Relaxed structures from a DFT study of Ge on Ga's site at the perfect screw dislocation in GaAs (F-43m)

They can include metastable forms and reference structures, such as a clean host or a free molecule. Learned potentials proposed many of the starting structures, and made any amorphous part.

The defect in the dipole's cell (As288Ga287Ge, net moment 1 μB), relaxed in r2SCAN:
576
Lattice="21.2493 -19.6576 2.0034 20.655 19.6576 -2.0062 0 0 16.0337" pbc="T T T"
Ga 30.107 10.232 -0.969
As 13.843 9.348 -0.753
As 27.778 9.462 -0.754
Ga 13.839 6.894 -0.681
As 25.466 6.182 -0.561
Ga 16.156 10.181 -0.599
Ga 23.124 10.263 -0.566
As 16.155 12.635 -0.564
Ga 25.43 13.561 -0.591
As 18.511 6.125 -0.506
Ga 20.82 6.967 -0.488
As 20.811 9.422 -0.529
As 23.115 12.719 -0.505
Ga 18.463 13.477 -0.472
Ga 18.54 3.673 -0.363
As 18.44 15.931 -0.326
Ga 20.739 16.786 -0.294
Ga 40.724 0.402 0.025
As 20.659 19.235 -0.029
Ga 5.789 0.485 0.113
As 25.711 -3.643 0.383
Ga 14.123 -2.955 0.381
As 5.688 2.924 0.386
Ga 35.991 3.616 0.445
Ga 28.037 -2.822 0.473
Ge 30.025 0.554 0.453
As 33.689 2.745 0.641
Ga 8.004 3.698 0.62
As 11.854 -3.882 0.694
As 8.01 6.164 0.732
As 30.41 -6.938 0.829
Ga 11.812 -6.298 0.774
Ga 31.289 6.954 0.911
As 10.337 9.403 0.977
As 31.292 9.412 0.986
As 9.461 -6.97 1.122
Ga 10.33 6.942 1.06
Ga 32.72 -6.141 1.193
As 28.939 6.265 1.226
Ga 12.669 10.174 1.206
As 32.707 -3.66 1.27
As 12.728 2.785 1.328
Ga 28.927 3.848 1.333
Ga 26.615 10.283 1.292
As 15.019 6.091 1.369
As 17.326 9.378 1.423
As 24.296 9.457 1.422
As 26.617 12.744 1.364
Ga 14.986 13.446 1.43
Ga 7.041 -2.766 1.529
Ga 15.031 3.634 1.517
As 21.99 6.158 1.525
Ga 17.332 6.923 1.474
Ga 24.3 7.001 1.45
Ga 19.638 10.218 1.475
As 19.628 12.673 1.526
Ga 21.936 13.516 1.524
As 4.74 -3.637 1.586
Ga 35.037 -2.928 1.589
As 26.65 2.914 1.59
As 10.713 -0.567 1.66
As 19.709 2.852 1.678
Ga 22.01 3.703 1.663
As 21.902 15.969 1.681
Ga 12.947 0.37 1.916
Ga 26.602 0.45 1.895
As 17.503 -0.452 2.02
As 34.932 -0.484 1.954
As 24.341 -0.396 1.976
Ga 2.281 0.44 2.006
Ga 19.795 0.405 1.963
Ga 37.243 0.377 2.025
As 6.958 -0.331 2.096
As 20.006 -16.805 2.296
Ga 22.309 -15.952 2.31
As 22.199 -3.69 2.284
Ga 17.571 -2.903 2.272
Ga 24.501 -2.837 2.321
As 22.285 -13.497 2.446
As 19.925 -6.986 2.441
Ga 22.235 -6.143 2.443
As 15.271 -3.752 2.402
As 37.179 2.818 2.398
Ga 4.534 3.732 2.408
Ga 17.629 -12.74 2.495
Ga 24.596 -12.66 2.517
As 17.622 -10.282 2.545
As 24.595 -10.201 2.546
Ga 19.936 -9.442 2.492
Ga 15.281 -6.205 2.539
As 15.314 -13.579 2.599
As 26.913 -6.901 2.602
As 29.273 -3.625 2.61
Ga 10.613 -2.913 2.613
Ga 26.908 -9.359 2.676
As 9.176 3.013 2.721
Ga 12.967 -9.477 2.762
As 12.97 -7.027 2.775
Ga 29.246 -6.1 2.778
Ga 32.5 3.66 2.755
As 32.479 6.119 2.848
Ga 30.113 10.252 3.042
Ga 9.076 0.609 3.068
Ga 29.959 0.679 3.083
As 11.524 6.108 3.133
As 33.924 -7.033 3.192
Ga 8.29 -6.098 3.19
Ga 11.525 3.641 3.228
Ga 31.58 -2.92 3.332
As 30.136 3.073 3.289
Ga 13.844 6.914 3.332
Ga 27.772 7.027 3.281
As 13.837 9.372 3.259
As 27.781 9.478 3.272
As 8.315 -3.628 3.363
Ga 16.156 10.187 3.411
Ga 23.121 10.256 3.443
As 16.151 12.641 3.446
Ga 25.427 13.551 3.41
As 18.504 6.114 3.503
As 25.462 6.194 3.451
Ga 20.815 6.959 3.52
As 20.808 9.414 3.479
As 23.114 12.711 3.501
Ga 18.461 13.482 3.538
As 36.229 -3.759 3.57
As 16.217 2.812 3.583
Ga 18.528 3.659 3.648
Ga 25.473 3.742 3.576
Ga 38.528 -2.907 3.699
Ga 3.546 -2.831 3.65
As 23.175 2.892 3.689
As 18.434 15.936 3.687
Ga 20.733 16.791 3.72
As 27.862 -0.342 3.895
As 38.47 -0.455 3.964
As 3.387 -0.393 3.992
As 20.954 -0.423 3.991
Ga 16.265 0.374 3.964
Ga 23.226 0.444 3.959
Ga 40.758 0.403 4.011
As 20.646 19.239 4.001
As 13.937 -0.481 4.068
Ga 5.654 0.441 4.076
Ga 33.915 0.379 4.071
As 23.48 -16.769 4.29
Ga 18.833 -15.996 4.335
As 18.737 -3.726 4.291
Ga 21.036 -2.872 4.259
As 31.679 -0.574 4.304
Ga 18.763 -6.179 4.439
As 25.691 -3.638 4.388
Ga 14.08 -2.925 4.388
As 5.71 2.909 4.396
As 18.804 -13.539 4.478
As 25.762 -13.472 4.528
Ga 21.116 -12.696 4.46
As 21.107 -10.239 4.499
Ga 23.421 -9.399 4.534
As 16.454 -7.019 4.529
As 23.412 -6.94 4.473
Ga 27.999 -2.787 4.455
Ga 35.993 3.636 4.465
Ga 14.151 -12.755 4.648
Ga 16.46 -9.473 4.566
Ga 25.727 -6.099 4.562
Ga 28.076 -12.653 4.698
As 14.148 -10.305 4.716
As 28.077 -10.201 4.703
As 11.746 -3.661 4.679
As 33.686 2.791 4.657
Ga 7.998 3.834 4.68
As 30.414 -6.969 4.845
Ga 11.761 -6.145 4.775
As 7.988 6.255 4.755
Ga 30.405 -9.425 4.931
Ga 31.283 6.951 4.917
As 10.341 9.41 4.989
As 31.289 9.409 4.991
As 9.452 -6.943 5.138
Ga 10.334 6.954 5.067
Ga 32.767 -6.297 5.188
As 28.952 6.197 5.246
Ga 12.67 10.174 5.242
As 32.81 -3.879 5.257
Ga 26.602 10.296 5.304
As 12.721 2.736 5.368
Ga 28.935 3.744 5.373
As 15.013 6.075 5.379
As 17.325 9.375 5.43
As 24.291 9.454 5.433
As 26.6 12.746 5.379
Ga 14.986 13.442 5.448
Ga 7.061 -2.808 5.504
Ga 15.029 3.611 5.536
As 21.984 6.159 5.534
Ga 17.328 6.916 5.484
Ga 24.293 6.999 5.464
Ga 19.639 10.217 5.484
As 19.632 12.674 5.533
Ga 21.943 13.52 5.531
As 4.747 -3.653 5.587
Ga 35.081 -2.958 5.588
As 26.631 2.931 5.592
Ga 9.041 0.557 5.675
As 19.707 2.852 5.685
Ga 22.007 3.707 5.672
As 21.913 15.975 5.686
As 35.136 -0.509 5.95
Ga 19.777 0.403 5.943
Ga 26.694 0.49 5.87
As 17.497 -0.46 5.969
As 6.832 -0.387 6.028
As 24.406 -0.381 5.981
Ga 37.38 0.375 6.027
Ga 12.853 0.331 6.132
Ga 2.283 0.439 6.054
As 20.011 -16.808 6.303
Ga 22.312 -15.959 6.315
As 22.205 -3.683 6.299
Ga 17.562 -2.907 6.267
Ga 24.506 -2.824 6.337
As 15.263 -3.759 6.384
As 37.197 2.81 6.398
Ga 4.531 3.73 6.391
As 22.288 -13.504 6.453
Ga 17.633 -12.732 6.508
Ga 24.598 -12.663 6.527
Ga 19.938 -9.437 6.504
As 19.927 -6.981 6.455
Ga 15.279 -6.212 6.535
Ga 22.238 -6.138 6.455
As 15.319 -13.564 6.618
As 17.625 -10.275 6.559
As 24.589 -10.209 6.553
As 26.899 -6.93 6.604
As 29.223 -3.66 6.582
Ga 12.963 -9.477 6.737
Ga 26.908 -9.388 6.679
As 12.961 -7.024 6.722
As 9.171 2.871 6.654
Ga 29.221 -6.119 6.775
Ga 10.612 -3.013 6.827
Ga 32.436 3.648 6.791
As 31.635 -0.584 6.888
As 32.461 6.112 6.858
Ga 31.563 -3.018 7.136
As 10.698 -0.588 7.084
As 11.508 6.104 7.138
Ga 30.107 10.239 7.052
As 33.923 -7.036 7.25
Ga 8.269 -6.104 7.212
Ga 11.48 3.642 7.204
As 30.114 2.905 7.324
Ga 13.839 6.894 7.341
Ga 27.765 7.036 7.264
As 13.841 9.349 7.272
As 27.774 9.478 7.269
As 8.273 -3.648 7.404
Ga 16.156 10.18 7.42
Ga 25.431 13.559 7.43
As 18.512 6.125 7.514
As 25.462 6.188 7.458
Ga 20.821 6.967 7.533
As 20.812 9.422 7.49
Ga 23.124 10.264 7.454
As 16.153 12.635 7.458
As 23.116 12.72 7.514
Ga 18.462 13.477 7.546
As 36.225 -3.764 7.599
As 16.242 2.818 7.601
Ga 25.476 3.734 7.607
Ga 38.521 -2.91 7.718
Ga 3.562 -2.825 7.654
As 23.172 2.891 7.696
Ga 18.54 3.672 7.658
As 18.438 15.93 7.696
Ga 20.737 16.785 7.726
As 27.752 -0.399 7.936
Ga 33.797 0.323 7.87
Ga 23.215 0.44 7.944
As 38.459 -0.463 8.021
As 3.486 -0.381 8.011
As 20.925 -0.419 7.99
Ga 16.431 0.382 7.971
Ga 40.737 0.401 8.045
As 20.656 19.234 7.996
As 14.189 -0.503 8.057
Ga 5.79 0.484 8.133
Ga 29.947 0.585 8.229
As 23.475 -16.768 8.304
Ga 18.84 -15.99 8.344
As 18.722 -3.72 8.297
Ga 21.023 -2.868 8.265
Ga 18.753 -6.175 8.448
As 25.691 -3.66 8.395
Ga 14.125 -2.953 8.399
As 5.689 2.924 8.404
As 18.809 -13.538 8.485
As 25.764 -13.472 8.54
Ga 21.119 -12.697 8.466
As 21.108 -10.242 8.507
Ga 23.42 -9.404 8.543
As 16.441 -7.013 8.539
As 23.408 -6.949 8.482
Ga 28.003 -2.82 8.478
Ga 35.976 3.605 8.456
Ga 16.449 -9.47 8.577
Ga 25.722 -6.114 8.568
As 33.666 2.732 8.629
Ga 8.004 3.698 8.638
Ga 14.133 -12.744 8.66
Ga 28.071 -12.632 8.742
As 14.126 -10.281 8.725
As 28.076 -10.184 8.728
As 11.856 -3.88 8.711
As 30.405 -6.954 8.847
Ga 11.813 -6.295 8.792
As 8.01 6.165 8.75
Ga 30.409 -9.415 8.942
Ga 31.288 6.958 8.93
As 10.336 9.405 8.997
As 31.293 9.416 9.004
As 9.461 -6.964 9.14
Ga 10.33 6.944 9.078
Ga 32.721 -6.171 9.191
As 32.72 -3.704 9.246
As 28.94 6.261 9.239
Ga 12.664 10.188 9.228
As 12.727 2.786 9.347
Ga 28.949 3.842 9.319
Ga 26.617 10.281 9.32
As 15.018 6.093 9.39
As 17.325 9.38 9.443
As 24.297 9.458 9.443
As 26.618 12.743 9.387
Ga 14.976 13.456 9.445
Ga 7.042 -2.766 9.548
Ga 15.031 3.636 9.537
As 21.992 6.157 9.545
Ga 17.332 6.925 9.493
Ga 24.302 7.003 9.471
Ga 19.637 10.22 9.494
As 19.625 12.674 9.545
Ga 21.934 13.516 9.543
As 4.741 -3.639 9.606
Ga 35.037 -2.928 9.588
As 26.663 2.906 9.592
As 10.713 -0.566 9.678
As 19.712 2.852 9.699
Ga 22.014 3.702 9.686
As 21.899 15.969 9.701
As 34.902 -0.489 9.922
Ga 12.947 0.371 9.935
Ga 26.604 0.436 9.904
As 17.506 -0.452 10.043
As 24.337 -0.397 9.993
Ga 2.279 0.439 10.027
Ga 19.799 0.405 9.991
Ga 37.219 0.367 10.02
As 6.959 -0.331 10.115
As 20.007 -16.807 10.316
Ga 22.31 -15.953 10.329
As 22.197 -3.692 10.301
Ga 17.573 -2.903 10.292
Ga 24.498 -2.837 10.337
As 15.272 -3.751 10.421
As 37.163 2.808 10.411
Ga 4.534 3.733 10.426
As 22.283 -13.499 10.464
Ga 17.625 -12.745 10.512
Ga 24.595 -12.662 10.535
Ga 19.933 -9.445 10.51
As 19.922 -6.989 10.458
Ga 22.232 -6.145 10.461
As 15.308 -13.586 10.613
As 17.62 -10.286 10.562
As 24.591 -10.205 10.563
As 26.907 -6.91 10.615
Ga 15.282 -6.204 10.557
As 29.262 -3.639 10.596
Ga 10.613 -2.912 10.631
Ga 26.904 -9.363 10.693
As 9.176 3.015 10.739
Ga 12.968 -9.475 10.78
As 12.971 -7.026 10.793
Ga 29.235 -6.1 10.787
Ga 30.06 0.598 10.776
Ga 32.475 3.636 10.77
As 32.478 6.101 10.858
Ga 9.077 0.61 11.086
Ga 30.113 10.246 11.063
As 33.911 -7.016 11.218
Ga 8.29 -6.098 11.21
Ga 11.525 3.644 11.246
As 11.523 6.112 11.151
Ga 31.576 -2.9 11.254
As 30.134 2.985 11.256
Ga 27.787 7.001 11.306
As 13.832 9.384 11.28
As 27.787 9.459 11.296
As 8.316 -3.628 11.382
Ga 13.841 6.922 11.35
Ga 16.152 10.195 11.428
Ga 25.427 13.551 11.429
As 18.504 6.114 11.52
As 25.469 6.189 11.468
Ga 20.815 6.96 11.537
As 20.808 9.415 11.496
Ga 23.121 10.256 11.462
As 16.143 12.65 11.463
As 23.113 12.711 11.519
As 36.211 -3.749 11.588
As 16.218 2.812 11.601
Ga 25.491 3.736 11.576
Ga 18.454 13.487 11.555
Ga 38.512 -2.904 11.716
Ga 3.544 -2.832 11.669
As 23.19 2.889 11.707
Ga 18.529 3.659 11.666
As 18.423 15.942 11.704
Ga 20.724 16.792 11.737
As 27.945 -0.325 11.856
As 38.435 -0.454 11.979
As 3.386 -0.393 12.012
As 20.972 -0.421 12.018
Ga 16.265 0.373 11.984
Ga 23.254 0.44 11.988
Ga 40.732 0.4 12.028
As 20.634 19.241 12.015
As 31.624 -0.618 12.115
As 13.937 -0.482 12.086
Ga 33.843 0.326 12.059
Ga 5.654 0.441 12.095
As 23.48 -16.77 12.309
As 18.741 -3.726 12.31
Ga 21.042 -2.871 12.279
Ga 18.82 -16.001 12.351
As 25.704 -3.635 12.397
Ga 14.08 -2.926 12.406
Ga 28.01 -2.757 12.438
As 5.71 2.909 12.413
As 18.799 -13.544 12.495
As 25.763 -13.471 12.546
Ga 21.112 -12.698 12.477
As 21.105 -10.24 12.516
As 16.455 -7.022 12.547
As 23.414 -6.94 12.489
Ga 18.764 -6.18 12.457
Ga 35.971 3.619 12.482
Ga 16.458 -9.476 12.584
Ga 23.42 -9.398 12.551
Ga 25.73 -6.094 12.575
Ga 14.146 -12.763 12.664
Ga 28.076 -12.649 12.715
As 14.147 -10.311 12.733
As 28.078 -10.196 12.72
As 11.746 -3.662 12.697
As 33.668 2.756 12.663
Ga 7.998 3.836 12.697
Ga 11.761 -6.148 12.793
As 7.989 6.258 12.773
Ga 30.404 -9.41 12.948
As 30.413 -6.954 12.858
Ga 31.286 6.929 12.93
As 10.339 9.42 13.005
As 31.289 9.393 13.008
Ga 10.334 6.961 13.084
As 9.453 -6.947 13.157
Ga 32.756 -6.241 13.214
As 32.768 -3.819 13.268
As 28.973 6.132 13.267
Ga 12.664 10.197 13.261
Ga 26.605 10.29 13.319
As 12.721 2.736 13.384
Ga 28.966 3.651 13.365
As 15.012 6.076 13.393
As 17.323 9.377 13.444
As 24.293 9.45 13.45
As 26.601 12.741 13.395
Ga 7.061 -2.808 13.521
Ga 17.327 6.919 13.499
Ga 24.296 6.994 13.478
Ga 19.637 10.219 13.499
As 19.63 12.676 13.546
Ga 14.98 13.454 13.467
Ga 21.941 13.521 13.546
As 4.747 -3.654 13.605
Ga 35.05 -2.943 13.607
As 26.642 2.925 13.604
Ga 15.028 3.611 13.551
As 21.986 6.158 13.55
Ga 9.04 0.557 13.691
As 19.712 2.851 13.701
Ga 22.014 3.705 13.685
As 21.912 15.977 13.7
Ga 26.782 0.491 13.839
As 17.501 -0.461 13.986
As 35.069 -0.5 13.985
As 6.833 -0.388 14.044
As 24.472 -0.378 14.008
Ga 19.782 0.402 13.961
Ga 37.326 0.364 14.046
Ga 12.85 0.33 14.149
Ga 2.274 0.44 14.069
As 20.003 -16.809 14.318
Ga 22.306 -15.96 14.33
As 22.219 -3.679 14.317
Ga 17.563 -2.909 14.285
Ga 24.525 -2.823 14.348
As 15.264 -3.762 14.401
As 37.187 2.806 14.415
Ga 4.53 3.732 14.407
As 22.287 -13.503 14.469
Ga 17.626 -12.738 14.525
Ga 24.598 -12.66 14.544
Ga 19.937 -9.438 14.522
As 19.931 -6.981 14.472
Ga 22.244 -6.136 14.472
As 15.311 -13.577 14.634
As 17.623 -10.28 14.576
As 24.593 -10.204 14.57
As 26.909 -6.917 14.618
Ga 15.278 -6.216 14.552
As 29.238 -3.627 14.59
Ga 26.911 -9.377 14.695
As 12.96 -7.03 14.74
As 9.171 2.871 14.67
Ga 12.961 -9.486 14.754
Ga 29.229 -6.089 14.788
Ga 10.61 -3.014 14.843
Ga 32.458 3.605 14.813
As 32.452 6.081 14.877
As 31.646 -0.481 15.032
As 10.696 -0.589 15.1
Ga 8.269 -6.107 15.229
Ga 31.56 -2.921 15.183
Ga 11.48 3.642 15.22
As 11.508 6.105 15.152
As 33.911 -7.008 15.272
Ga 27.775 7.014 15.267
As 8.273 -3.65 15.421
As 30.116 2.855 15.421
As 36.21 -3.752 15.616
As 16.242 2.816 15.614
Ga 25.481 3.729 15.619
Ga 38.509 -2.906 15.738
Ga 3.56 -2.823 15.669
As 23.177 2.889 15.71
Ga 23.236 0.439 15.95
As 38.441 -0.459 16.035
As 3.485 -0.38 16.023
As 20.939 -0.418 16.003
As 27.823 -0.377 15.989
Ga 33.774 0.319 15.987
Ga 16.428 0.381 15.984
As 14.187 -0.504 16.072
As 23.473 -16.766 16.319
As 18.726 -3.72 16.313
Ga 21.028 -2.868 16.279
Ga 18.83 -15.993 16.359
As 18.808 -13.539 16.502
Ga 21.118 -12.696 16.482
As 21.111 -10.24 16.523
As 23.418 -6.941 16.499
Ga 18.753 -6.176 16.464
As 25.765 -13.47 16.556
Ga 16.445 -9.476 16.593
Ga 23.425 -9.398 16.559
As 16.44 -7.017 16.556
Ga 25.735 -6.103 16.583
Ga 14.127 -12.76 16.677
As 14.122 -10.293 16.742
As 28.079 -10.177 16.745
Ga 28.072 -12.628 16.758
Ga 30.411 -9.403 16.959
